First-principles data

Calculations on a substitutional Fe impurity in Si-I (charge 0, spin 2, about Cs symmetry, nucleus: Fe with 4 Si at 2.39 to 2.44 Å, part of the defect and with the most spin) with r2SCAN on HSE06 geometries yield a net spin on the atom (in its Voronoi cell) of 3.382 electrons.
Calculations on the Si vacancy in 4H-SiC (#186) (4H polytype, charge -2, spin 1, on the quasi-cubic site of Si, about Cs symmetry, nucleus: Si with 4 C at 1.82 to 1.90 Å, 3.69 Å from the atom with the most spin, mean of 2 alike) with DD-PBE0 on HSE06 geometries (remark: not fully relaxed) yield a net spin on the atom (in its Voronoi cell) of 0.008 electrons.
Calculations on a complex of a substitutional Al impurity at the Hf site and a substitutional N impurity at the O site in monoclinic HfO2 (charge +3, spin 1/2, on the O site with 3 Hf at a mean 2.08 Å, about C1 symmetry, nucleus: Hf with 7 O at 2.02 to 2.38 Å, 3.36 Å from the atom with the most spin) with r2SCAN on HSE06 geometries yield a net spin on the atom (in its Voronoi cell) of 0.005 electrons.